First-principles data

With r2SCAN, we obtain for Pt6Ni5P (Immm) a heat of formation of -0.1 eV per atom.
Calculations on Zr4RuAlC2 (P-6m2, #187) with PBEsol yield a heat of formation of -0.6 eV per atom.
Calculations on Ru5CoAl6 (Cmmm) with HSE06 (remark: doubtful: it includes the strain energy of another functional's geometry) yield a heat of formation of -0.8 eV per atom.
With optB88-vdW, we obtain for Ag3AuSn4Sb4 (P-43m, #215) a heat of formation of 0.1 eV per atom.